Q: What does PBEsol give for SrAl (R-3m)?
A: The volume per atom is 35.7 Å^3/atom.